First-principles data

Q: What does r²SCAN on HSE06 geometries give for a Ga–Cu defect pair (Ga_Al–Cu_i) in sapphire (Al2O3) (charge 0, spin 1/2, about C3 symmetry, nucleus: Cu with 1 Ga at 2.10 Å, 6 O at 2.12 to 2.17 Å and 1 Al at 2.28 Å, part of the defect, 2.1 Å from the atom with the most spin) (remark: not checked against measurements; this charge is never the stable one)?
A: The e²Qq/h for ⁶³Cu is -7.06 MHz.